crystal	symmetry	system	theory	remark	result	experiment
PrSbO₄	P2₁/c, #14	-	HSE06 with spin-orbit coupling where it matters, at 300 K	without spin-orbit coupling	conduction-band DOS effective mass from HSE06 0.54 m0	-
Mg-Tl compound Mg₇Tl₅	Cmmm, #65	-	r2SCAN	-	magnetization M 0.00 μ_B/atom	-
Ba₂PbSb₂O₈	R3̄m, #166	-	r2SCAN	-	formation enthalpy -1.97 eV/atom	-
Pb₂TiO₄ (lead titanium oxide)	Pnma, #62	-	r2SCAN	-	ρ 7.02 g/cm3; signed distance to the hull of all other phases (positive above) 104 meV atom⁻¹; cohesive energy per atom 5.17 eV/atom	-
wurtzite InSb	-	-	r2SCAN+rVV10	-	formation enthalpy -0.19 eV/atom	InSb (zincblende, F-43m): formation enthalpy = -30.5 kJ/mol (300 K)
PbGe2I6	P-31m	-	r2SCAN+rVV10	-	formation enthalpy -0.44 eV/atom	-
NbPdB	Pnma	(210) surface	r2SCAN	-	work function φ 4.48 eV	-
Ta-Nb-Pd compound Ta₂Nb₂Pd	Fmmm, #69	-	r2SCAN	-	magnetization M 0.00 μ_B/atom	-
CaGeI4	C2/m	-	HSE06+D3	-	magnetization M 0.00 μ_B/atom	-
orthorhombic Y₂Mo₃O₁₂	Pbcn, #60	-	r2SCAN+U	-	modulus of elasticity in shear 16 GPa; E 42 GPa	-
Ba₅Ru₂O₁₀ (barium ruthenium oxide)	P6₃/mmc, #194	-	HSE06	-	calculated direct gap E_g^dir 2.34 eV	-
Al32GeSi15Te16	P-4	-	HSEsol	-	formation enthalpy -0.20 eV/atom	-
Ba₆PtTi₅O₁₈ (barium platinum titanium oxide)	P3m1, #156	-	HSEsol	-	calculated band gap E_g 3.47 eV	-
InAsTe₃	R3m, #160	-	r2SCAN+rVV10	-	volume per atom 29.9 Å^3/atom	-
Ti3NbIr2	P4/mmm	-	r2SCAN	-	formation enthalpy -0.66 eV/atom	-
La-Nd-Co compound LaNd₂Co	Pnma, #62	-	r2SCAN	4f moments left out	max. atomic moment 0.09 μB; net magnetization 0.04 T; abs((N_↑ − N_↓)/(N_↑ + N_↓)) at E_F 30 %	-
K₂(BF₄)F₂	Cm, #8	-	r2SCAN+rVV10	the magnetic order is undecided	magnetization M 0.00 μ_B/atom	-
LiNbO3	Pnma	-	r2SCAN	-	formation enthalpy -2.71 eV/atom	LiNbO3 (hexagonal, R3c): formation enthalpy = -1365.2 kJ/mol, or -2.8299 eV/atom (298 K)
Sc₄PS₂	Cmcm, #63	(130) face	r2SCAN+rVV10	-	work function φ 3.14 eV	-
VCrGeC	P3̄m1, #164	face: (0 0 1), rich: Ge	r2SCAN	-	minimum surface energy among (001) terminations at the Ge-rich end of the chemical potential range 1.58 J m-2; Φ of the (001) surface (lowest-energy termination, Ge-rich limit) 5.36 eV	-
delafossite CuFeO2	R-3m	-	r2SCAN+U	-	modulus of elasticity in shear 50 GPa; E 135 GPa	-
Cd3ZnTe4	I-42m	Cu on Cd's site	the study of a defect (r2SCAN+rVV10, against HSE06's band edges)	-	defect formation energy at mid-gap under the most favorable growth conditions 0.17 eV; defect formation energy at mid-gap on the lowest-energy site under the most favorable growth conditions 0.17 eV	-
Pb2ZrTiO6	P4mm	-	r2SCAN	no self-trapped carrier was found	hole self-trapping energy 0.00 eV	-
orthorhombic PbZrO₃	-	Cu in an interstitial position (Cuᵢ)	r2SCAN, against HSE06's band edges	-	donor ionization energy ΔE_D from the conduction band edge 0.38 eV; energy of the defect's acceptor level (E_VBM = 0) 3.48 eV; depth ΔE of the deepest defect level from the closer of E_c and E_v 1.37 eV	-